Simulation summary

Formula	Space group	Theory	Result
Sn2O(SO4)	P-421c	r2SCAN	Sn root mean square displacement (1D RMSD) at 0 K 0.042 Å; S root mean square displacement (1D RMSD) at 0 K 0.047 Å; O root mean square displacement (1D RMSD) at 0 K 0.068 Å
NbOI₂ (niobium oxide diiodide)	C2, No. 5	r2SCAN+rVV10	P_sp 16.4 μC/cm²; ferroelectric switching barrier (upper bound) 1.3 meV per atom; upper limit on the depth of the polar energy well 1.3 meV per atom; upper bound on the ideal switching field 0.8 MV/cm; nonpolar reference energy per atom above the polar state 1.3 meV per atom